HSE06 run on L-Mg2NF, at 20 GPa finished: calculated band gap = 4.24 eV